{"formula": "tetragonal (P42/nmc) Hf0.5Zr0.5O2 with Al on 6.25% of the cation sites, Y on 6.25% of the cation sites and compensating vacancies on 3.12% of the O sites", "case": "stress-free, one quasi-random Hf14Zr14Al2Y2O62 cell", "xc": "r²SCAN+rVV10", "remark": "the tetragonal cell is distorted, and is tetragonal only on average", "density (ρ) [g/cc]": 7.770, "effective frequency of the polar phonons [cm⁻¹]": 271}
{"formula": "wurtzite AlN with Gd on 8.33% of the cation sites", "case": "(0001) film at +1% biaxial strain, one quasi-random Al44Gd4N48 cell", "xc": "r²SCAN+rVV10", "density (ρ) [g/cc]": 3.882, "effective polar phonon frequency perpendicular to c [cm⁻¹]": 617, "effective polar-mode frequency along the c-axis [cm⁻¹]": 554}